When Au substituting for Zn in Mg2SnZnO4 in Pmm2 (1 in 4) is calculated with DFT (LDA) (remark: doubtful: it includes the strain energy of another functional's geometry), the energy of substitution is 2.11 eV. We ran r2SCAN+D3(BJ) on a free-standing 2D crystal of GaSeF in #58 (1 monolayer) and found that its formation energy per atom is -1.50 eV atom⁻¹. When the magnesium mercury zinc sulfide Mg2HgZnS4 in #156 is calculated with PET-MAD-S 1.6+D3(BJ) (machine-learned potential), the Hill-averaged shear modulus G_H is 19.73 GPa, the polycrystalline Young's modulus (Hill) is 53.58 GPa, the elastic stiffness constant C11 is 88.57 GPa, the elastic stiffness constant C12 is 50.94 GPa, the elastic stiffness constant C13 is 44.55 GPa and the elastic stiffness constant C33 is 107.8 GPa. We ran r2SCAN+SOC on a neutral Cu-on-La antisite (CuLa) in LaCu2GeSi in #107 (25-atom cell, chemical potentials of the pure elements) (remark: doubtful: it includes the strain energy of another functional's geometry) and found that its formation energy is 5.04 eV. When a neutral Ga vacancy (site 4 of 5) in Ga5AlAs5Sb in Pm (24-atom cell, from the pure elements) is calculated with SevenNet-0 (machine-learned potential), the formation energy is 1.28 eV. We ran BEEF-vdW on a neutral Ir-on-Nb antisite (IrNb) (12-fold site) in Nb4Ru5Ir intermetallic in #2 (periodic cell with 30 atoms) and found that its electronic DOS in a window of about ±0.4 eV centered on the Fermi energy is 0.725 states/eV per atom. When a neutral N interstitial (N_{i}) in MnFe2PtNi12 intermetallic in #139 (periodic cell with 32 atoms) is calculated with DFT (r2SCAN), the electronic DOS in a window of about ±0.4 eV centered on the Fermi energy is 0.751 states/eV per atom, the spin polarization P close to the Fermi level is -55.15 %, the net spin magnetisation per cell is 36.26 μB and the maximum spin magnetic moment on a single atom is 3.737 μB. We ran PBEsol+DMFT on the (010) face of CoCu5Al4 intermetallic in #12 (thickness t = 4.0 Å) and found that its maximum long-time d-shell magnetic moment in the paramagnetic phase is 0.910 μB, its maximum equal-time d-shell moment is 1.529 μB and its quasiparticle mass renormalisation is 1.852.